First-principles data

Crystal  System  Functional  Remark  d_TS(W-F), breaking bond [Å]  Rigid-slab imaginary frequency at the first-order saddle point, given as a positive number [cm^-1]  q_Bader(ads) at the TS [e]  ZPE correction to the forward barrier [eV]
elementary reaction WF6* → WF5* + F* on Si-terminated WSi2(112) (tetragonal phase) at a preadsorbed Si coverage of 14.5 nm⁻²  1.24 nm² cell  rev-vdW-DF2  the search may have missed a lower arrangement of the layer; the saddle is mainly another motion than the bond's breaking  2.23  51  -0.84  -0.01